First-principles data

According to DFT-HSE06, the Ti_Hf–S_O complex in baddeleyite-type HfO₂ has a metastable (+1/0) charge transition level above the VBM of 1.41 eV and a metastable donor ionization energy (+1/0) of 4.28 eV.